{"formula": "CuGdSi2", "sg": "No. 63", "xc": "r2SCAN meta-GGA", "lowest energy among non-FM spin configurations, referenced to FM [meV per magnetic atom]": -14}
{"formula": "W2CaO6", "sg": "No. 62", "xc": "r²SCANh", "remark": "the magnetic order is undecided", "lowest energy among non-FM spin configurations, referenced to FM [meV per magnetic atom]": 5}